Computed values

Crystal  Symmetry  System  Method  Remark  Result
CsLi2Bi  Pmmn  -  DFT (r2SCAN)  -  electron effective mass m* 0.18 mₑ
CaSbO2Cl  P21/m  +1% biaxial strain in the (001) plane  PET-MAD-S 1.6 (machine-learned potential)  -  volume 19.4 Å³/atom
Ca₃SrTa₂O₉  P6₃/m  -  DFT (PBEsol)  -  electron effective mass m* 1.65 mₑ
ordered Rb₀.₅K₀.₅BrF  Cmcm  -  DFT (PBEsol)  -  static dielectric constant κ 9.1
AlHfZn4  P6/mmm  -  DFT (PBEsol)  -  volume 15.4 Å³/atom
W₂IrPt  Cmmm  -  DFT (r2SCAN)  -  DOS within ~0.2 eV of E_F 0.542 states/eV per atom; average Fermi velocity 5.120 10⁵ m/s; orientationally averaged unscreened plasma frequency 6.207 eV; direction-averaged ρλ 9.091 10⁻¹⁶ Ω m²; energy per atom referenced to the Pmm2 structure 52.08 meV atom⁻¹
ordered MgSn₀.₅Si₀.₅P₂  I4̄  -  SCAN0  -  calculated bandgap energy 3.12 eV
LaScCS  R3m  on the lattice of YScCS  DFT (PBEsol)  -  calculated bandgap energy 0.00 eV
AlMo7  P4/mmm  -  PET-OMat-S (machine-learned potential)  -  isotropic shear modulus μ (Hill approximation) 78.17 GPa; modulus of elasticity (Hill average) 209.5 GPa; single-crystal elastic constant C11 327.9 GPa; single-crystal elastic constant C12 165.0 GPa; single-crystal elastic constant C13 166.8 GPa; single-crystal elastic constant C33 311.4 GPa
BeZnS₂  P4̄m2  -  optB88-vdW  -  single-crystal elastic constant C13 62.61 GPa; single-crystal elastic constant C33 128.7 GPa; single-crystal elastic constant C44 58.77 GPa; Poisson's ratio from the Hill-averaged bulk and shear moduli 0.267; polycrystalline longitudinal elastic wave velocity v_l 6.531 km s⁻¹; transverse elastic wave velocity in the polycrystal 3.682 km s⁻¹
ordered AuIn₀.₅Al₀.₅Te₂  I4̄  on the lattice of Ag2InAlTe4  HSE12+SOC  -  calculated bandgap energy 0.53 eV
Se₂I  C2/m  -  rVV10  doubtful: the gap is so narrow that the bands may be crossed or inverted  calculated smallest direct gap 0.546 eV
TaCu2In  Fm-3m  +3% biaxial strain in the (110) plane, other dimensions held  DFT (PBEsol)  without LO-TO splitting  highest optical phonon frequency at Γ 170 cm-1
Mg2Pb2Se3Te  Cm  -  r²SCAN+SOC  -  E_form -0.86 eV atom⁻¹
Fe7Mn  Im-3m  -  hybrid DFT (HSE06)  -  bulk modulus B_0 146 GPa
BeHgS₂  P4̄m2  -  PET-MAD-S 1.6 (machine-learned potential)  without LO-TO splitting  highest optical phonon frequency at Γ 548 cm-1
ordered In₀.₅Ga₀.₅Se  R3̄m  -  vdW-DF-C09  -  volume 23.9 Å³/atom
Sb₂S₂Te  R3̄m  +0.75% biaxial strain in the (0001) plane  PET-OMAD-S+D3(BJ) (machine-learned potential)  -  ΔE vs. the undeformed cell 0.660 meV atom⁻¹; mean in-plane normal stress in the tension-positive convention 0.540 GPa
WTi₂O₆  C2  -  DFT (PBEsol)  -  E_form -2.46 eV atom⁻¹
Ta₄Nb₂Mo₃W₃  I4/mmm  -  hybrid DFT (HSE06)  -  volume 16.6 Å³/atom
CaPtLi₂  P4/mmm  -  DFT (r2SCAN)  -  DOS within ~0.2 eV of E_F 0.302 states/eV per atom; orientationally averaged unscreened plasma frequency 4.284 eV; Drude plasma frequency for light polarized in the basal plane 3.795 eV; Drude plasma frequency for light polarized along c 5.123 eV; direction-averaged ρλ 19.62 10⁻¹⁶ Ω m²; in-plane ρλ product 26.35 10⁻¹⁶ Ω m²
β-NbNO  -  -  DFT (r2SCAN)  -  static dielectric constant κ 29.8
AcHgO₆I  P312  +1% biaxial strain in the (10-10) plane  DFT (r2SCAN)  -  length of lattice vector c 5.173 Å; ρ 7.578 g/cm^3; average nearest-neighbour interatomic distance 2.011 Å; smallest first-neighbour distance of actinium 2.529 Å; maximum distance from Ac to its first-shell neighbors 2.561 Å; ε_zz (z normal to the (101̄0) plane) -1.109 %
Ti₃V₃Mo₂WCo₃  Imm2  -  DFT (PBEsol)  -  DOS within ~0.4 eV of E_F 0.792 states/eV per atom; isotropic shear modulus μ (Hill approximation) 99.71 GPa; modulus of elasticity (Hill average) 259.6 GPa; highest zone-center phonon frequency of the computed cell 320.1 cm-1; E_mix (ref. TiVMoCo and TiVWCo, both F4̄3m) 0.147 meV atom⁻¹; Poisson's ratio from the Hill-averaged bulk and shear moduli 0.302
La₃AuGa₂  P4/mmm  -0.75% biaxial strain in the (001) plane  DFT (r2SCAN)  -  length of lattice vector a 3.672 Å; length of lattice vector c 11.90 Å; ρ 7.796 g/cm^3; average nearest-neighbour interatomic distance 3.254 Å; smallest first-neighbour distance of gallium 3.241 Å; maximum distance from Ga to its first-shell neighbors 3.296 Å
RbScHgBr6  P312  -  DFT (PBEsol)  -  E_form -1.45 eV atom⁻¹
Ba₂Mg₂As₂O  I4/mmm  -  SevenNet-0 (machine-learned potential)  doubtful: it relaxed to a cell whose proportions differ from the given one's by over 8%  volume 26.4 Å³/atom
Ti₂MnRu  Fm3̄m  -  DFT (PBEsol)  -  calculated bandgap energy 0.00 eV
SrAl₂H₂  P3̄m1  -  hybrid DFT (HSE06)  -  DOS within ~0.2 eV of E_F 0.033 states/eV per atom
ordered Nb₀.₅Ta₀.₅WSi  Fmm2  -  OFR2  -  volume 15.1 Å³/atom
ordered Cd₀.₅Hg₀.₅Se₀.₂₅S₀.₅Te₀.₂₅  Pm  +2% uniaxial strain along [010]  SevenNet-l3i5 (machine-learned potential)  -  ΔE vs. the undeformed cell 1.261 meV atom⁻¹; uniaxial stress σ (positive in tension) 0.679 GPa
Sr₃PbSe₄  P4/mmm  -  r²SCAN+rVV10  -  calculated bandgap energy 1.57 eV